When Sn3CSi6 in Cm is calculated with DFT (r2SCAN), the formation energy is 0.2 eV/atom.

When Zr2Cu2GeSiP2 in P-4m2 is calculated with DFT-PBEsol, the formation energy is -0.8 eV/atom.